First-principles data

Compound, Case, Method, Remark, ¹⁷O a_iso [MHz], Smallest-magnitude ¹⁷O A-tensor principal component [MHz], Principal value of A(¹⁷O) with the second-largest magnitude [MHz], Principal ¹⁷O HFCC (largest in magnitude) [MHz]
amorphous phase of InGaZnO4 (270 K/ps quench), "O atom (neighbours Ga at 1.86 Å (which has 4 O), In at 2.11 Å (3 O), In at 2.22 Å (5 O); 4.03 Å from the defect) at an O vacancy holding one H (charge 0; as H on metal; the missing O was bonded to 2 In and 1 Ga; nearest metals In at 2.0 Å, In at 2.1 Å, Ga at 2.2 Å, Ga at 3.4 Å and In at 3.5 Å)", LAK on r2SCAN geometries, not checked against measurements; a learned potential made the glass; the structure isn't a minimum in HSE06; this form is never the stable one in HSE06, -34.3, -25.3, -25.6, -52.1